rhombohedral NaYF₄ (space group No. 166) | DFT-PBE (remark: without LO-TO splitting) | highest zone-center phonon: 439 cm⁻¹
hexagonal Lu₂O₃ | DFT-r2SCAN (remark: doubtful: it includes the strain energy of another functional's geometry) | energy relative to the Ia-3 structure: 81.74 meV/atom
LuZrPt4 (space group F-43m) | DFT-PBEsol | density of states within about 0.2 eV of the Fermi level: 0.656 states/eV per atom
rhombohedral ordered AlP₀.₆As₀.₂Sb₀.₂ (space group No. 160) | GFN1-xTB (tight binding) | volume: 22 Å³ per atom
trigonal Ga₂AlAs₃ (space group No. 156) | DFT-PBE | density: 4.569 g/cm³ | mean distance to the nearest neighbour: 2.485 Å | lattice constant a: 4.063 Å | lattice constant c: 9.947 Å | mean distance from the As site to its 4 nearest neighbours: 2.487 Å
monoclinic Ga₂O₃, biaxial ε_∥ = -1.2%, (001) plane | DFT-PBEsol | energy relative to the unstrained cell: 3.665 meV/atom | mean in-plane stress, positive in tension: -3.798 GPa
wurtzite HgTe, biaxial ε_∥ = -1.5%, (112̄0) plane | DFT-PBEsol | energy relative to the unstrained cell: 2.753 meV/atom | mean in-plane stress, positive in tension: -0.813 GPa
monoclinic NiPS₃ (space group No. 12), +1% biaxial strain in (001), no Poisson relaxation | PBE+D3(BJ) | mean distance to the nearest neighbour: 2.120 Å | shortest distance from Ni to its first shell of neighbours: 2.418 Å | longest distance from Ni to its first shell of neighbours: 2.423 Å
trigonal ordered In₀.₇₅Ga₀.₂₅S (space group No. 156) | MACE-MPA-0+D3(BJ) (machine-learned potential) | elastic constant C44: 14.16 GPa | Poisson's ratio (Hill average): 0.228
tetragonal CoZrP₂ (space group No. 129), +1% axial strain in the [001] direction | DFT (LDA) | computed band gap: 0.0 eV
Hf2ZrCAs (space group R3m) | DFT-PBEsol | computed band gap: 0.0 eV
monoclinic ordered GeS₀.₇₅Se₁.₂₅ (space group No. 5), biaxial ε_∥ = +2%, (001) plane | DFT (LDA) | volume: 25 Å³ per atom